formula & functional & remark & result \\
\hline
amorphous 79.3SnO2-8.7Ga2O3-12ZnO (mol%) & r2SCAN+rVV10 & a learned potential made the glass & density 6.325 g/cm^3; Young's modulus (Y) 125 GPa; average cation CN 5.60; avg. bond length 2.042 Å; formation energy per atom -1.76 eV per atom \\
amorphous 43.9Nb2O5-41.7SiO2-14.4TeO2 (mol%) & r2SCAN & a learned potential made the glass & ε_s 14.6 \\
amorphous Si0.86Mg0.14O0.429N0.954 & r2SCAN & a learned potential made the glass & ε_s 8.26 \\
amorphous Ge22S78 & a learned potential & - & density 2.265 g/cm^3; number density n 33.28 atoms/nm³; MCN 2.445 \\
amorphous 44.1MgO-42.9HfO2-13Al2O3 (mol%) & r2SCAN with HSE06's shift & a learned potential made the glass & computed Tauc optical gap 5.58 eV; refractive index at a wavelength of 633 nm 1.871 \\
amorphous As28In12Se60 & r2SCAN+rVV10 & a learned potential made the glass & density 4.802 g/cm^3; Young's modulus (Y) 20.1 GPa; average coordination number Z 2.81; avg. bond length 2.537 Å; formation energy per atom -0.190 eV per atom \\
amorphous 96.9SiO2-3.1Li2O (mol%) & r2SCAN+rVV10 & a learned potential made the glass & density 2.230 g/cm^3; Young's modulus (Y) 68.9 GPa; average cation CN 3.99; avg. bond length 1.642 Å; formation energy per atom -2.95 eV per atom \\
amorphous 62.5MgO-25Al2O3-12.5SiO2 (mol%) & r2SCAN with HSE06's shift & a learned potential made the glass & computed Tauc optical gap 5.01 eV; refractive index at a wavelength of 633 nm 1.655 \\
amorphous 49.3La2O3-28.4SiO2-22.4ZrO2 (mol%) & r2SCAN with HSE06's shift & a learned potential made the glass & computed Tauc optical gap 5.34 eV; refractive index at a wavelength of 633 nm 1.986 \\
amorphous 78.8SnO2-21.2Ga2O3 (mol%) & r2SCAN with HSE06's shift & a learned potential made the glass & refractive index at a wavelength of 633 nm 2.051 \\
amorphous Fe65Ni19B16 & r2SCAN & a learned potential made the glass & density 7.645 g/cm^3; average coordination number Z 12.3; avg. bond length 2.476 Å; formation energy per atom 0.0325 eV per atom \\
amorphous 54TiO2-24.1Nb2O5-21.9Ga2O3 (mol%) & r2SCAN & a learned potential made the glass & ε_s 21.9 \\
amorphous 69ZnO-19ZrO2-12HfO2 (mol%) & r2SCAN with HSE06's shift & a learned potential made the glass & refractive index at a wavelength of 633 nm 2.029 \\
amorphous As50Se28Te17S5 & r2SCAN with HSE06's shift & a learned potential made the glass & refractive index at a wavelength of 1550 nm 3.312 \\
amorphous 42.4Al2O3-27.1Ta2O5-30.5HfO2 (mol%) & r2SCAN with HSE06's shift & a learned potential made the glass & computed Tauc optical gap 5.00 eV; refractive index at a wavelength of 633 nm 1.919 \\
amorphous Sb28In12Te60 & r2SCAN with HSE06's shift & a learned potential made the glass; this method failed a lab check: Tauc gap, between like materials & computed Tauc optical gap 0.710 eV \\
amorphous 70.1TiO2-29.9Al2O3 (mol%) & r2SCAN+rVV10 & a learned potential made the glass & density 3.710 g/cm^3; Young's modulus (Y) 147 GPa; average cation CN 5.33; avg. bond length 1.899 Å; formation energy per atom -3.27 eV per atom \\
amorphous Ge31Sb25Se34.8Te9.2 & r2SCAN+D3 & a learned potential made the glass & formation energy per atom -0.0515 eV per atom \\
amorphous Sn48Al23Si20Zn9 oxide & r2SCAN with HSE06's shift & a learned potential made the glass & refractive index at a wavelength of 633 nm 1.863 \\
amorphous Sn68In18Zn14 oxide & r2SCAN+rVV10 & a learned potential made the glass & density 6.553 g/cm^3; Young's modulus (Y) 123 GPa; average cation CN 5.71; avg. bond length 2.079 Å; formation energy per atom -1.74 eV per atom \\
amorphous Ta38Zr33Ti29 oxide & r2SCAN with HSE06's shift & a learned potential made the glass & computed Tauc optical gap 4.25 eV; refractive index at a wavelength of 633 nm 2.261 \\
amorphous 45La2O3-21.7Al2O3-18.3SiO2-15TiO2 (mol%) & r2SCAN & a learned potential made the glass & formation energy per atom -3.447 eV per atom \\
amorphous 31.5MgO-31.5ZrO2-28.3TiO2-8.7La2O3 (mol%) & r2SCAN & a learned potential made the glass & ε_s 21.5 \\
amorphous In55Sn27Ga10Zn8 oxide & r2SCAN with HSE06's shift & a learned potential made the glass & refractive index at a wavelength of 633 nm 2.084 \\